Calculations on cubic magnesium germanide with PBEsol+SOC (remark: doubtful: the gap is so narrow that the bands may be crossed or inverted) yield a theoretical band-gap energy of 0.02 eV. Experiment gives Mg2Ge (Fm-3m) a band gap of 0.57 eV.

Calculations on Ba4V6MoO16 (Fmm2) with PBE+U yield a maximum local spin moment of 1.830 μ_B.

Calculations on BaCaTi2O6 (P4mm, tetragonal) (uniaxial [110] strain of +2%) with rigid-ion Morse (force field) yield a mean atomic volume of 12.2 Å^3/atom.

Calculations on Mo3TiN4 (R-3m, rhombohedral) (lattice fixed to that of Zr3TiN4) with LAK yield a N(E) within ~0.2 eV of EF of 0.730 states/eV per atom.